Simulation summary

[DFT (r2SCAN)] monoclinic PtZn₃ in C2/m, monoclinic, neutral vacant Zn site (Va(Zn)) (site 2 of 3), 32-atom supercell, Pt-rich conditions: defect formation energy = 0.27 eV